Within DFT (LDA), single-layer SnS-type Ge₂SSe with upper Ge/S and lower Ge/Se atoms (initialized with a polar distortion and relaxed) (remark: not checked against measurements) is found to have a calculated VBM–CBM gap of 0.96 eV.
Within LAK on r2SCAN geometries, an O atom (bonded to 1 In and 2 Ga at 1.84 to 2.11 Å) in amorphous In-Ga oxide (In:Ga = 1:1) (defect-free, quenched sample 7) (remark: such values missed their lab check; a learned potential made the glass) is found to have a ¹⁷O quadrupolar coupling constant C_Q of 5.50 MHz.
Within RPBE//r2SCAN+rVV10, the reaction GaCl(g) + H* → GaHCl* (insertion in a surface bond) at a surface N atom on H-covered AlN(0001̄) (three in four outer atoms covered by H, A = 1.00 nm²) (remark: not checked against measurements) is found to have an E(pre-reaction complex) − E(surface) − E(gas-phase reactant) of -0.62 eV and a ΔE from reactants at infinite separation to product of 0.03 eV.
Within ωB97X-D3(BJ), the post-reactive complex for InF₃ + SiCl₄ → InClF₂ + SiCl₃F (ligand exchange, gas phase) (spin singlet) is found to have a distance between the Si and F atoms that become bonded in the reaction of 1.63 Å and a Si–F Mayer BO (bond made in the reaction) of 0.96.
A nearest-neighbor Cᵢ–P_C pair in 4H-SiC (space group P6₃mc, no. 186) (C(h) site, total magnetization 0 μ_B (q = +3) and 1 μ_B (q = +2), metastable structure at q = +2) was studied in DFT-HSE06 (remark: it has rearranged away from the named sites; the pair isn't bound at some charges), where its (2+/3+) thermodynamic transition level above the valence band edge equals 1.71 eV and its (2+/3+) thermodynamic transition level below the conduction band edge equals 1.43 eV.
the gas-phase protolysis Si(NH2)3(OCH3) + NH3 → Si(NH2)4 + CH3OH was studied in transition-state theory with Eckart tunneling on PW6B95-D3(BJ)//ωB97X-D3(BJ) (remark: the same calculation in ωB97M-V missed its lab check on rates), where its log10 k at 100 °C (high-pressure limit, k in cm³ molecule⁻¹ s⁻¹) equals -30.7, its log10 k at 200 °C (high-pressure limit, k in cm³ molecule⁻¹ s⁻¹) equals -27.3, its log10 k at 300 °C (high-pressure limit, k in cm³ molecule⁻¹ s⁻¹) equals -25.0 and its log10 k at 400 °C (high-pressure limit, k in cm³ molecule⁻¹ s⁻¹) equals -23.3.
Liᵢ in HfZrO₄ (space group Cmmm, no. 65) was studied in DD-RSH-CAM (remark: the carriers may be the host's own; a lower state may be missing; this method missed its lab check), where its (0/+) thermodynamic transition level above the valence band edge equals 5.95 eV and its (0/+) thermodynamic transition level below the conduction band edge equals 0.58 eV.
Within ωB97X-D3(BJ), the gas-phase insertion TaH3Cp2 + SiH2 → TaH2(SiH3)Cp2 is found to have a Ta···H distance for the cleaved bond in the product of 3.45 Å, a Mayer bond order of the broken Ta-H bond in the product of 0.00, a distance between the newly bonded Ta and Si atoms in the product of 2.58 Å, a MBO(Ta–Si) for the new bond in the product of 0.92, a distance between the newly bonded Si and H atoms in the product of 1.50 Å and a MBO(Si–H) for the new bond in the product of 0.93.
Re_Mo in MoSi₂ (space group I4/mmm, no. 139) was studied in optB86b-vdW on r2SCAN geometries (remark: not checked against measurements; may not be converged with the cell's size), where its Re impurity formation energy, referenced to bulk Re and bulk Mo equals 0.36 eV.
Within DFT-r2SCAN, Si on La's site next to Si on La's site in hexagonal La2O3 (space group P-3m1) (charge 0, C1 but nearly Cs symmetry, local vibrational mode: the highest of 6, mainly a stretch of O-Si) (remark: its lab check passed, but had no case like this) is found to have a harmonic vibrational frequency of 864 cm⁻¹, a harmonic vibrational frequency ω after ²⁸Si-to-³⁰Si isotopic substitution of the defect's two Si atoms of 850 cm⁻¹ and a harmonic wavenumber after ¹⁶O → ¹⁸O isotopic substitution of one oxygen atom 1.64 Å from the defect's silicon of 851 cm⁻¹.
Within PBEsol ΔSCF on r2SCAN+rVV10 geometries, a surface Ta atom (bonded to 3 N, and to 2 O of the adsorbate; level with the adsorbate-free surface's top heavy atom) beside reacted hexafluoroacetylacetone (enol) (split into C5HF6O2 (on Ta) and H (on Ta)) on bare θ-TaN(0001), ending in Ta (coverage 1.12 per nm²) (remark: its lab check passed, but had no case like this; the surface is metastable, as it has a lower form; other products may be lower) is found to have a Ta 4f7/2 BE shift from the substrate signal of -0.04 eV.
Within DFT-r2SCAN, manganese at the coincidence-lattice interface between Ir(111) and the N-terminated (0001̄) face of wurtzite-structure AlN (substitution at the most compressed Ir site, coverage one solute per 0.77 nm², 4 and 3 surface cells matched, relative rotation 30°, AlN strained 1% and 1%) (remark: not checked against measurements; an idealized interface, with no sites tried inside the AlN) is found to have an impurity segregation energy with respect to the substitutional position in bulk Ir (negative = attractive) of 0.25 eV.
A Ga atom (bonded to 4 O; 3.86 Å from the defect) at interstitial H (charge -1; as a hydroxyl; nearest metals Zn at 2.4 Å, Zn at 2.5 Å, Ga at 2.6 Å, Ga at 2.8 Å and Zn at 3.0 Å) in amorphous oxide of Ga and Zn in the atomic ratio 1:1 was studied in LAK on r2SCAN geometries (remark: such values missed their lab check; a learned potential made the glass; metals trap two of the electrons; includes a lasting rearrangement of the glass), where its ⁷¹Ga C_Q equals -19.6 MHz.
Within DD-r2SCAN, Re_Mg in periclase (MgO) (spin magnetic moments of 1 and 0 μB in charge states 0 and -1, respectively) (remark: such values missed their lab check) is found to have a vertical emission energy for recombination of a conduction band electron with the defect in charge state 0 of 0.62 eV, an E_abs for electron photoemission to the conduction band from q = -1 (vertical) of 3.10 eV, a vertical PL energy, valence band hole captured by the defect at q = -1 of 5.52 eV and an optical ionization energy (vertical) for hole detrapping from charge 0 of 8.00 eV.
Within r2SCAN ΔSCF, an In atom (neighbours O at 2.03, 2.13, 2.21, 2.24, 2.36 and 2.43 Å; nearest metal Ga at 3.07 Å) in amorphous oxide of In and Ga in the atomic ratio 1:5 (defect-free, melt-quenched sample 8) (remark: not checked against measurements; a learned potential made the glass) is found to have an In 3d core-level shift (CLS) from the mean In binding energy in the pristine film of 0.27 eV.
Within r2SCAN-D4/SMD//B3LYP-D4, Si–O bond cleavage in Si(OH)₃-OGa(OH)₂(H₂O) (gallium silicate cluster model) by HF in aqueous solution (plus 3 explicit H2O, etchant conc. 1 M, proceeding associatively) (remark: this method missed its lab check; includes the metal's uptake of water; the metal may hold too few waters; forms with a further bridge, which can be much lower, were left out) is found to have a Gibbs free energy of the product complex relative to the separated reactants at 25 °C of -23.5 kJ/mol.